Compound; Space group; System; Functional; Remark; Result
Ba2SrIrO6; C2/m; -; DFT-LDA; doubtful: it includes the strain energy of another functional's geometry; enthalpy of mixing ΔH_mix from the C2/m end members Ba3IrO6 and Sr3IrO6 -74.65 meV per atom
Mg2Pd; I4/mcm; (100) surface, 9.5 Å film; DFT (PBEsol); -; surface formation energy 1.3 J/m2